Computed values

| formula | space group | system | functional | remark | result |
|---|---|---|---|---|---|
| reactant complex (RC) for WF6 + SiH(NH2)3 → WHF5 + SiF(NH2)3 in the gas phase | - | singlet; second reactant: a molecular model of a hydride on nitride; surface modeled: silicon nitride | ωB97X-D3(BJ) | - | W-F bond length (bond that breaks during the reaction) 1.88 angstrom; Mayer bond order (MBO) of the W–F bond cleaved during the reaction 0.97; Si-H bond length (bond that breaks during the reaction) 1.47 angstrom; Mayer bond order (MBO) of the Si–H bond cleaved during the reaction 0.98; d(W–H) for the bond formed by the reaction 3.75 angstrom; Mayer bond order for the tungsten–hydrogen bond established in the course of the reaction 0.00 |
| Pd78Cu6Si16 (amorphous) | - | NM calculation, pair cutoffs r_i + r_j + 0.45 Å from covalent radii | r²SCAN | a learned potential made the glass | mean Cu-Cu coordination number 0.56; average first-shell coordination of Cu by Pd 9.44; average first-shell coordination of Cu by Si 0.50; average first-shell coordination of Pd by Cu 0.73; mean Pd-Pd coordination number 9.53; average first-shell coordination of Pd by Si 1.67 |
| freestanding HfO2 membrane with (100) faces and 6 cation layers, derived from the polar oIII polymorph (Pca2_1) | - | polar axis ∥ c, 2 O_ads (peroxide)/25 Å² on each face | HSE06 on r²SCAN+rVV10 geometries | not checked against measurements | surface energy γ (mean of both faces, relative to the crystal and free O2 at 0 K) 2.23 J m-2; relative energy ΔE taking the bulk m-phase (P21/c) and isolated O2 at 0 K as zero 657.8 meV per cation; energy of the parent bulk crystal relative to the bulk monoclinic (P21/c) phase 72.4 meV per cation; energy change on O2 uptake by the bare film to form peroxide, per oxygen atom added (negative if favored) 0.554 eV; absolute value of the vacuum-level discontinuity across the film 0.00 eV; Δ(E_vac − E_VBM) relative to the bare film (bulk VBM, mean of the two faces) 1.21 eV |
| bare anatase TiO2(101) | - | surface Ti atom (bonded to 6 O; 1.4 Å below the surface's top heavy atom; one of 6 alike) | HSE06 ΔSCF on r²SCAN+rVV10 geometries | its calibration, in a metal, may not carry over; less sure for a transition metal in a compound | Ti 2p3/2 ionization potential (IP, relative to vacuum, aligned to one experimental line) 463.70 eV |
| gas-phase dissociative electron attachment e⁻ + Ti(NMe2)(OH)2 → Ti(NMe2)(OH) + OH⁻ | - | - | PBE0-D3(BJ)//ωB97X-D3(BJ) | not checked against measurements | reaction threshold energy from thermochemistry at 0 K 3.56 eV |
| one added water molecule (whole or as two hydroxyls) in amorphous Ga-Zn oxide (Ga:Zn = 1:1) | - | at a site beside a void where it rests at charge 0 as two hydroxyls, with O bonded to Zn at 1.96 Å, Zn at 2.02 Å, Zn at 2.14 Å, and O bonded to Zn at 1.95 Å, Zn at 1.99 Å, Zn at 2.35 Å, Fermi level at the conduction band minimum, against water vapour | HISS | a learned potential made the glass; not checked against measurements, and a related check on crystals missed; without dispersion; one site in one model | defect formation energy, q = 0 -0.47 eV |
| amorphous In-Zn oxide (In:Zn = 1:2) | - | O atom (bonded to 4 Zn; 3.00 Å from the defect) at an O vacancy holding one H (charge +1; as H on metal; the missing O was bonded to 1 In and 3 Zn; nearest metals Zn at 1.6 Å, Zn at 2.3 Å, In at 2.3 Å, Zn at 2.9 Å and Zn at 3.6 Å) | r²SCAN | such values missed their lab check; a learned potential made the glass; includes a lasting rearrangement of the glass | ¹⁷O C_Q 2.35 MHz; asymmetry η_Q of the quadrupole coupling tensor 0.63 |
| (111)-oriented TiN terminated by a full monolayer of fluorine instead of the next plane of nitrogen | - | reaction Mo(CO)6 → Mo(CO)5* + CO, lateral cell area 0.93 nm², under 10 Pa of gas | transition-state theory on optB88-vdW//r²SCAN+rVV10 | r2SCAN+rVV10 missed its lab check on sticking probabilities; the saddle may be that of another motion | lg(r_net / s⁻¹) per site, competing pathways excluded, T = 150 °C -11.7; lg(r_net / s⁻¹) per site, competing pathways excluded, T = 250 °C -9.2; lg(r_net / s⁻¹) per site, competing pathways excluded, T = 350 °C -7.5; lg(r_net / s⁻¹) per site, competing pathways excluded, T = 450 °C -6.3 |
| α-quartz SiO2 | P3221 | B on Si's site next to a vacancy of O, charge 0, spin 1/2, about C1 symmetry, nucleus: O with 1 B at 1.36 Å and 1 Si at 1.61 Å, 3.95 Å from the atom with the most spin | HSE06 | - | ¹⁷O isotropic hyperfine coupling constant -3.63 MHz; ¹⁷O dipolar hyperfine coupling T (A∥ = a_iso + 2T) -1.06 MHz; ¹⁷O nuclear quadrupole coupling e²Qq/h -6.37 MHz; asymmetry of the EFG tensor 0.53; N↑ − N↓ in the atom's Voronoi cell 0.013 electrons; p-projected spin magnetization within the atom's PAW sphere 0.004 electrons |
| α-Al2O3 (0001) surface without adsorbates | - | etch step SF4(g) → F (on 1 Al) + SF3 (near the surface, with no covalent bond to it), where the SF3 is held as a cation (SF4 breaking its S-F bond), cell area 1.37 nm² | transition-state theory on r²SCAN+rVV10 | not checked against measurements | log₁₀ k at 25 °C (barrier crossing from the start of the path, k in s⁻¹) 10.8; log₁₀ k at 250 °C (barrier crossing from the start of the path, k in s⁻¹) 11.8; log₁₀ k at 600 °C (barrier crossing from the start of the path, k in s⁻¹) 12.3 |
| CH3C(CH2)C(C)CH2/Ru(10-15) | - | - | optB88-vdW//rev-vdW-DF2 | the same calculation in rev-vdW-DF2 missed its lab check | ΔE_form (ref. CH4(g) and H2(g)) 3.61 eV |
| RuCpEt(CO)2 adsorbed on bare β-Mo2N(001) | - | coverage 0.69 per nm², intact | r²SCAN+rVV10 | partly dissociated, with a bond stretched by over 18%; the surface is metastable, as it has a lower form | sum of the net atomic Bader charges over the adsorbate -2.06 e; Φ(with adsorbate) − Φ(without adsorbate) 0.24 eV |
| InGaZnO4 | P2/m | Mn on the Ga site, Ga and Zn ordered in rows, charge 0, spin 2, about Cs symmetry, nucleus: Ga with 5 O at 1.90 to 2.08 Å, 3.03 Å from the atom with the most spin | HSE06 | the isotropic part lacks core polarization | gallium-69 contact hyperfine constant 15.6 MHz; dipolar hyperfine coupling T(⁶⁹Ga) (A∥ = A_iso + 2T) 0.98 MHz |
| bare 2×1-reconstructed diamond(100), dimers symmetric, following oxygen adsorption to 1.0 × 10¹⁴ cm⁻² | - | 1.01 nm² supercell | r²SCAN+rVV10 | from a provisional projection; r2SCAN+rVV10's magnetism here may be an artefact | arithmetic mean of the O-C ICOHP over added O atoms bonded to 2 C -10.51 eV; ICOBI bond index of the O–C bonds, averaged over added O with C coordination number 2 0.94 |
| the reaction SiH3N(CH3)2* → SiH2N(CH3)2* + H* on Si-terminated MnP-type RhSi(011) (axes b < a < c) | - | - | rev-vdW-DF2 | it probably has a faster way to split | stretched Si-H bond length in the TS geometry (bond breaking) 2.11 angstrom; absolute value of the transition-state imaginary frequency, frozen slab 347 1/cm; net QTAIM charge on the adsorbate in the transition state 0.03 e; ZPE correction to the forward barrier -0.05 eV |
| amorphous multicomponent oxide with In, Ga and Zn cations in a mole ratio of 2:1:1 | - | In atom (bonded to 5 O; 3.81 Å from the defect) at an O vacancy holding two H (charge 0; as two H on metals; the missing O was bonded to 2 In and 2 Zn; nearest metals Zn at 2.0 Å, In at 2.1 Å, In at 2.2 Å, Zn at 2.5 Å and Zn at 3.4 Å) | HSE06 on r²SCAN geometries | such values missed their lab check, which had only other elements; a learned potential made the glass; the sign means little, as η is near 1 | ¹¹⁵In quadrupolar coupling constant C_Q 192 MHz |
| aqueous-phase [Sn(H2PO4)(OH)3(H2O)2] | - | octahedral, singlet, ligand bound by 1 phosphoryl O, protonated at phosphoryl O ×2; ligand, in any protonation state: phosphate | ωB97M-V/SMD//B3LYP-D4 with 12 explicit outer waters | - | net IAO charge on the outer-sphere waters 0.11 e |
| Pca2₁ ZrO2 with 6.25% Ce on the cation sites | - | one Zr30Ce2O64 quasi-random supercell as a single-domain (001) film, equibiaxial strain of -3%, Voigt axes set with 1 on the long axis and 3 on the polarization vector counted from the fluorite structure | PBEsol | not checked against measurements | elastic stiffness C44 83 GPa; elastic stiffness C55 93 GPa; elastic stiffness C66 140 GPa |
| adsorbate-free Mo(110) | - | C atom (bonded to 3 H and N; one of 4 alike) of intact adsorbed SiMe2(NMe2)2, surface coverage 0.89 nm⁻² | r²SCAN+rVV10 | at best metastable, as a reacted form is lower | shortest C–H bond 1.09 angstrom; d_max(C–H) 1.10 angstrom; r(C-N) 1.49 angstrom; vertical offset Δz from the highest non-H atom of the pre-adsorption surface 3.0 angstrom |
| polar orthorhombic (Pca21) HfO2 with N on 1.56% of the anion sites and F on 1.56% of the anion sites | - | fully relaxed Hf32O62NF supercell | r²SCAN+rVV10 | not checked against measurements | unit-cell edge length a 5.232 angstrom; b 5.023 angstrom; lattice parameter c 5.052 angstrom |
| 4H-SiC | P63mc | Pt on Si's site, 4H polytype, hexagonal (h) Si site, charge -1, 3 unpaired electrons, no free-carrier scattering, 1e20 defects/cm³, averaged over directions | r²SCAN + T-matrix and Boltzmann transport | this method missed its lab check on dopants that give free carriers; the defect's scattering is probably a little low; leaves out scattering by the defect's spin or reorientation | reduction in lattice thermal conductivity at room temperature 68 %; additional thermal resistivity at room temperature 5.0 m K/kW |
| Cl on O's site in amorphous In-Zn oxide (In:Zn = 1:1) | - | at an O site originally bonded to Zn at 1.96 Å, In at 2.09 Å, In at 2.14 Å, Zn at 2.22 Å | HSE06 (relaxed in HSE06) | a learned potential made the glass; not checked against measurements; one site in one model | ΔE_rxn of O vacancy filling (½Cl2 reference, charge 0 → +1, E_F = E_C, negative when favored) -2.26 eV; ΔE_rxn of O vacancy filling (½Cl2 reference, charge +2 → +1, E_F = E_C, negative when favored) -1.60 eV |
| B2 YIn | Pm-3m | r2SCAN structure | HSE06 + Boltzmann transport with a constant mean free path | the same calculation in r2SCAN missed its lab check | 1/(e·abs(mean R_H)) at 295 K 1.05 ×10²² cm⁻³; Hall mobility μ_H at 295 K per nanometer of mean free path 2.79 cm²/Vs |
| gaseous c-C3F6 | - | name: hexafluorocyclopropane | binary-encounter-Bethe (BEB) theory on Hartree-Fock orbitals with an ωB97M-V threshold | not checked against measurements | k_ion (Maxwellian electrons, k_BT = 2 eV) 3.9e-17 m³/s; k_ion (Maxwellian electrons, k_BT = 3 eV) 4.4e-16 m³/s; k_ion (Maxwellian electrons, k_BT = 5 eV) 4.2e-15 m³/s; k_ion (Maxwellian electrons, k_BT = 10 eV) 3.4e-14 m³/s |